Simulation summary

SnGe3 in R3m, (11-20) surface, 6.3 Å film, hydrogen-capped
functional: DFT-LDA
EA: 3.63 eV

orthorhombic ZrSnS4 in Imma, (110) surface, 5.1 Å film
functional: HSE06@PBE
computed energy band gap: 2.25 eV

monoclinic YScIn2Al8N12 in Cm
functional: PET-OMat-S (machine-learned potential)
VRH shear modulus G: 88.74 GPa
E_Hill: 225.8 GPa
Γ-point frequency of the computational cell's topmost phonon branch: 755.1 cm⁻¹
excess enthalpy over a mechanical mixture of Cm ScInAl4N6 and Cm YInAl4N6: 3.730 meV atom⁻¹

WZ AlAs, (11-20) surface, 8.1 Å film
functional: GGA-PBE
ionization potential: 5.51 eV
measured: AlAs (F-43m): ionisation energy = 6 eV